Computed values

r2SCAN+rVV10 predicts that As4Ga2MgSi (102) [No. 82] (remark: may be polar) has a γ_surf of 0.92 J/m^2.

r2SCAN meta-GGA predicts that S4Tm3 (101) [No. 12] has a γ_surf of 0.53 J/m^2.

phonons at Γ and the response to a field (r2SCAN+rVV10) predicts that CdTe2 [No. 58] (temperature: 600, bands: hse06, carriers: holes, doping: 19) has a low-frequency dielectric constant used as input to AMSET of 22.2 and a polar phonon effective energy ħω_eff of 13 meV.

r2SCAN+rVV10 predicts that SrLa2Si2O8 [R-3m] (remark: without LO-TO splitting) has a top zone-centre optical mode of 922 cm⁻¹.

r2SCAN meta-GGA gives CrRuV4 [No. 65] a net transport spin polarization along the majority-spin direction of 0.00 %, a minimum directional plasma frequency of 4.84 eV, a largest principal value of the plasma frequency tensor of 5.82 eV, a resistivity scaling figure of merit ρ0 × λ of 10.2 10⁻¹⁶ Ω m², a ρλ along the best axis of 8.9 10⁻¹⁶ Ω m² and a resistivity times electron mean free path along the axis where the product is largest of 12.0 10⁻¹⁶ Ω m².

r2SCAN meta-GGA predicts that corundum-type Mg4Nb2O9 has a highest principal lattice thermal conductivity (LTC) at 300 K from an r2SCAN phonon BTE calculation of 7.77 W/m-K.

perturbation theory (r2SCAN) predicts that Au3Cu3Ta2Te8 [No. 160] (temperature: 600, bands: hse06, carriers: holes, doping: 19) has an electronic relative permittivity εel provided to AMSET of 8.9.

time-dependent r2SCAN gives LiAlSiS4 [Pc] a TDDFT principal electron energy-loss peak position of 19.2 eV.

r2SCAN+U gives Cu3In2CmO6 [No. 12] a density of 7.17 g/cm3 and an energy relative to competing phases of 51 meV per atom.

r2SCAN meta-GGA gives ordered ZnSe0.25S0.75 [No. 121] a ΔHf of -0.94 eV atom⁻¹.

DD-r2SCANH with spin-orbit coupling predicts that Ag4CuI5 [P-1] has a computed energy gap of 2.87 eV.

DD-r2SCANH with spin-orbit coupling predicts that BLiTe2 [No. 122] has a minimum direct energy gap less the fundamental gap with the dielectric-dependent hybrid DD-r²SCANH of 0.00 eV.

r2SCAN+U predicts that Au2CuO4 [No. 14] has a rigidity modulus of 41 GPa and an E of 108 GPa.

r2SCANh gives CuSb2Te4Tl [No. 160] a ΔHf of -0.17 eV atom⁻¹.

r2SCAN meta-GGA predicts that 3R-CuO2Rh (11-20) has a γ_surf of 1.56 J/m^2.

r2SCAN meta-GGA predicts that Cl3Sc3Si [No. 214] has a root mean square Fermi velocity of 2.84 10⁵ m/s, a plasma frequency along the a axis of 1.86 eV, a b-axis plasma frequency of 1.86 eV and a Drude plasma frequency for E ∥ c of 1.86 eV.

r2SCAN meta-GGA gives sodalite-type Mg4N12P6S (110) (remark: may be polar) a γ_surf of 2.25 J/m^2.

r2SCAN+rVV10 predicts that Se2Te2Y3 [No. 12] has a plasma frequency along the a axis of 2.84 eV, a b-axis plasma frequency of 3.32 eV, a Drude plasma frequency for E ∥ c of 2.89 eV and a largest principal value of the plasma frequency tensor of 3.32 eV.

r2SCAN meta-GGA predicts that MgN3Zr2 [No. 71] has a polarization contrast in reflectance at 555 nm of 30 points.

HSE06 hybrid DFT gives Br3In [No. 147] a computed lowest direct bandgap of 2.51 eV.

r2SCAN meta-GGA predicts that Al4GeSiAs4 [R3m] (temperature: 500) has a highest principal lattice thermal conductivity (LTC) at 500 K from an r2SCAN phonon BTE calculation of 43.39 W/m-K, an isotopically pure average lattice thermal conductivity at 500 K (r2SCAN, BTE) of 40.91 W/m-K, a four-phonon scattering rate of heat-carrying phonons normalized to their total rate at 500 K (Boltzmann equation, r2SCAN functional) of 26.6 %, a r2SCAN BTE mean free path Λ50 at 50% thermal conductivity accumulation at 500 K of 187.0 nm, a lattice thermal conductivity along the a axis at 500 K from the Boltzmann transport equation with r2SCAN of 43.39 W/m-K and a lattice thermal conductivity along the b axis at 500 K (BTE, r2SCAN) of 43.39 W/m-K.

strained cells' stresses (r2SCAN+rVV10) predicts that CsSbZn [No. 194] (temperature: 600, bands: hse06, carriers: holes, doping: 19) has a longitudinal modulus used as AMSET input of 55 GPa.

r2SCAN+rVV10 gives CsGaSb4 [No. 62] a net magnetic moment μ of 0.00 μB per atom.

r2SCAN meta-GGA gives Cu3S4 [No. 227] a ΔHf of -0.10 eV atom⁻¹.